{"formula": "InGaZnO4 quenched into the amorphous state at 3 K ps⁻¹", "case": "In atom (bonded to 6 O; to 5 O without the defect; 3.51 Å from the defect) at an O vacancy (charge +2; the missing O was bonded to 2 In, 1 Ga and 1 Zn; nearest metals In at 2.0 Å, Zn at 2.1 Å, Ga at 2.3 Å, In at 2.8 Å and In at 2.8 Å)", "xc": "HSE06 on r²SCAN geometries", "remark": "such values missed their lab check, which had only other elements; a learned potential made the glass; includes a lasting rearrangement of the glass", "¹¹⁵In quadrupolar coupling constant C_Q [MHz]": 240}